Calculated properties

PBEsol gives NiMoP2 [P-3m1] (+1.6% biaxial strain in the (0001) plane) a density of states N(E) averaged over approximately EF ± 0.2 eV of 0.288 states/eV per atom, a strain energy per atom of 6.799 meV atom⁻¹ and a ⟨σ∥⟩ (tension positive) of 5.248 GPa.
PBEsol gives LaPt5 [P6/mmm] (-1.5% biaxial strain in the (0001) plane) (remark: doubtful) a density of states N(E) averaged over approximately EF ± 0.2 eV of 0.623 states/eV per atom.
PBE+D3(BJ) gives WReS2Se2 [P3m1] (at 1.5 GPa) a density of states N(E) averaged over approximately EF ± 0.2 eV of 0.462 states/eV per atom.
r2SCAN predicts that Pb2ZrNbO6 [P4/mmm] (at 20 GPa) has a density of states N(E) averaged over approximately EF ± 0.2 eV of 0.318 states/eV per atom.
PBEsol gives SnNiCuPd [F-43m] a density of states N(E) averaged over approximately EF ± 0.2 eV of 0.492 states/eV per atom and an average electron speed at the Fermi level of 7.123 10⁵ m/s.
MS2 gives Nb2TaPbO6 [Amm2] (remark: doubtful) a density of states N(E) averaged over approximately EF ± 0.2 eV of 0.316 states/eV per atom.
r2SCAN gives bcc Ti a density of states N(E) averaged over approximately EF ± 0.2 eV of 1.240 states/eV per atom, an average electron speed at the Fermi level of 3.445 10⁵ m/s, a spin polarization near the Fermi level of 11.01 %, a polycrystalline shear modulus in the Voigt-Reuss-Hill approximation of 11.27 GPa, a Young's modulus (Voigt–Reuss–Hill average) of 32.60 GPa and an elastic stiffness coefficient c11 of 137.6 GPa. Experimentally, Ti (Im-3m) has a shear modulus of 15.3 GPa (β (bcc), 1273 K, average computed from measured single-crystal constants). Experimentally, Ti (hcp, P63/mmc) has a Young's modulus of 116 GPa (293 K).
rSCAN predicts that Cu3PdN [Pm-3m] has a density of states N(E) averaged over approximately EF ± 0.2 eV of 0.094 states/eV per atom.